Computed values

## δ-Pd2Al3, (11-20) surface plane, thickness t = 8.4 Å
hybrid DFT (HSE06) results
remark: doubtful: the k-mesh, or the interpolation on it, may be too coarse
density of states within about 0.2 eV of the Fermi level: 0.325 states/eV per atom

## In3Ga2Te3Se2 (I4/mmm, no. 139)
DFT (LDA) results
density of states within about 0.2 eV of the Fermi level: 0.399 states/eV per atom

## intermetallic Fe4Pt3Ni (P4/mmm, no. 123), (110) surface plane, thickness t = 5.6 Å
HSEsol results
density of states within about 0.2 eV of the Fermi level: 0.421 states/eV per atom
spin polarisation near the Fermi level: -42.95 %
largest spin moment on one atom: 3.618 μB

## InAu2Sb (P-6m2), (11-20) surface, 4.3 Å film
hybrid DFT (HSE06) results
remark: doubtful
density of states within about 0.2 eV of the Fermi level: 0.436 states/eV per atom

## Sc2InS (R-3m), (11-20) surface, 7.1 Å film
DFT (r2SCAN) results
density of states within about 0.2 eV of the Fermi level: 0.667 states/eV per atom

## MgCoGe (P4/nmm), (100) surface, 9.6 Å film
r2SCAN+rVV10 results
density of states within about 0.2 eV of the Fermi level: 0.821 states/eV per atom

## Nb3Au (P4/mmm), (110) surface, 7.1 Å film
r2SCAN+SOC results
density of states within about 0.2 eV of the Fermi level: 0.892 states/eV per atom

## MoVSe2Te2 (Pm), sheet, 2 layers
DFT (r2SCAN) results
density of states within about 0.2 eV of the Fermi level: 0.307 states/eV per atom
spin polarisation near the Fermi level: -57.72 %
largest spin moment on one atom: 1.104 μB

## intermetallic Ca2Pd2Cu (Fdd2, no. 43), (100) surface plane, thickness t = 9.6 Å
hybrid DFT (HSE06) results
density of states within about 0.2 eV of the Fermi level: 0.296 states/eV per atom

## LaVO3 (Pnma), (100) surface, 5.5 Å film
DFT (PBEsol) results
remark: not the ground state
density of states within about 0.2 eV of the Fermi level: 0.380 states/eV per atom
spin polarisation near the Fermi level: 88.94 %
largest spin moment on one atom: 1.359 μB

## intermetallic Au7Ag5 (C2/m, no. 12), (010) surface plane, thickness t = 13.0 Å
BEEF-vdW results
density of states within about 0.2 eV of the Fermi level: 0.277 states/eV per atom

## intermetallic Zr2ZnIn (I4/mmm, no. 139), (100) surface plane, thickness t = 8.7 Å
r2SCAN+SOC results
density of states within about 0.2 eV of the Fermi level: 0.896 states/eV per atom